r2SCAN predicts that TiMoCN (R3m) has a theoretical band gap of 0.00 eV. PBE predicts that CdZnSn2O6 (R3) (applied [1-100]–[0001] shear of +2.25%) has an energy relative to the unstrained cell of 0.436 meV/atom and a shear stress of 0.479 GPa.